formula, space group, theory, result
InGeTe3, P-31m, r²SCAN+rVV10, "electrons' distance to the next band at their edge 0.08 eV; holes' least distance to the next band, among the states near their edge 0.00 eV; hole mass in the lightest direction 0.43 mₑ; hole mass in the heaviest direction 0.79 mₑ; distance from the holes' edge to the other spin's 0.00 eV; holes' distance to the next band at their edge 0.00 eV"
In7Te10, R32, r²SCAN+rVV10, "electrons' distance to the next band at their edge 0.35 eV; holes' least distance to the next band, among the states near their edge 0.10 eV; hole mass in the lightest direction 2.73 mₑ; hole mass in the heaviest direction 2.75 mₑ; distance from the holes' edge to the other spin's 0.00 eV; holes' distance to the next band at their edge 0.27 eV"
orthorhombic TiIn2O5, Pnma, DFT-r2SCAN, "electrons' distance to the next band at their edge 1.04 eV; holes' least distance to the next band, among the states near their edge 0.00 eV; hole mass in the lightest direction 3.40 mₑ; hole mass in the heaviest direction 17.75 mₑ; distance from the holes' edge to the other spin's 0.00 eV; holes' distance to the next band at their edge 0.00 eV"
BaCdF4, I41/amd, r²SCAN+rVV10, "electrons' distance to the next band at their edge 3.05 eV; holes' least distance to the next band, among the states near their edge 0.00 eV; hole mass in the lightest direction 3.43 mₑ; hole mass in the heaviest direction 11.41 mₑ; distance from the holes' edge to the other spin's 0.00 eV; holes' distance to the next band at their edge 0.16 eV"
ZrTe2O8, C2/c, DFT-r2SCAN, "electrons' distance to the next band at their edge 1.53 eV; holes' least distance to the next band, among the states near their edge 0.00 eV; hole mass in the lightest direction 1.26 mₑ; hole mass in the heaviest direction 10.7 mₑ; distance from the holes' edge to the other spin's 0.00 eV; holes' distance to the next band at their edge 0.11 eV"
monoclinic TlRbSiS3, C2/m, r²SCAN+rVV10, "electrons' distance to the next band at their edge 1.57 eV; holes' least distance to the next band, among the states near their edge 0.19 eV; hole mass in the lightest direction 0.54 mₑ; hole mass in the heaviest direction 2.83 mₑ; distance from the holes' edge to the other spin's 0.00 eV; holes' distance to the next band at their edge 0.36 eV"
Sc3Ga5O12, Ia-3d, DFT-r2SCAN, "electrons' distance to the next band at their edge 0.23 eV; holes' least distance to the next band, among the states near their edge 0.00 eV; hole mass in the lightest direction 4.74 mₑ; hole mass in the heaviest direction 4.74 mₑ; distance from the holes' edge to the other spin's 0.00 eV; holes' distance to the next band at their edge 0.00 eV"
tetragonal Ga4GeSb2Se, I-42m, DFT-r2SCAN, "electrons' distance to the next band at their edge 1.15 eV; holes' least distance to the next band, among the states near their edge 0.00 eV; hole mass in the lightest direction 0.35 mₑ; hole mass in the heaviest direction 0.41 mₑ; distance from the holes' edge to the other spin's 0.00 eV; holes' distance to the next band at their edge 0.00 eV"
cubic MgSiO3 perovskite, -, DFT-r2SCAN, "electrons' distance to the next band at their edge 2.63 eV; holes' least distance to the next band, among the states near their edge 0.00 eV; hole mass in the lightest direction 1.44 mₑ; hole mass in the heaviest direction 1.44 mₑ; distance from the holes' edge to the other spin's 0.00 eV; holes' distance to the next band at their edge 0.00 eV"
anti-K2NiF4-type Sr4P2O, -, r²SCAN+rVV10, "electrons' distance to the next band at their edge 0.80 eV; holes' least distance to the next band, among the states near their edge 0.00 eV; hole mass in the lightest direction 0.79 mₑ; hole mass in the heaviest direction 1.51 mₑ; distance from the holes' edge to the other spin's 0.00 eV; holes' distance to the next band at their edge 0.06 eV"
orthorhombic SnHfO4, Cmmm, r²SCAN+rVV10, "electrons' distance to the next band at their edge 1.99 eV; holes' least distance to the next band, among the states near their edge 0.52 eV; hole mass in the lightest direction 1.70 mₑ; hole mass in the heaviest direction 2.06 mₑ; distance from the holes' edge to the other spin's 0.00 eV; holes' distance to the next band at their edge 0.61 eV"
orthorhombic SnZrF6, Cmme, r²SCAN+rVV10, "electrons' distance to the next band at their edge 0.12 eV; holes' least distance to the next band, among the states near their edge 0.28 eV; hole mass in the lightest direction 1.07 mₑ; hole mass in the heaviest direction 8.97 mₑ; distance from the holes' edge to the other spin's 0.00 eV; holes' distance to the next band at their edge 0.79 eV"
MgAl2Se2S2, R-3m, r²SCAN+rVV10, "electrons' distance to the next band at their edge 0.13 eV; holes' least distance to the next band, among the states near their edge 0.00 eV; hole mass in the lightest direction 1.89 mₑ; distance from the holes' edge to the other spin's 0.00 eV; holes' distance to the next band at their edge 0.00 eV"
orthorhombic In4Se3, Pnnm, r²SCAN+rVV10, "electrons' distance to the next band at their edge 0.29 eV; holes' least distance to the next band, among the states near their edge 0.23 eV; hole mass in the lightest direction 0.12 mₑ; hole mass in the heaviest direction 1.09 mₑ; distance from the holes' edge to the other spin's 0.00 eV; holes' distance to the next band at their edge 0.28 eV"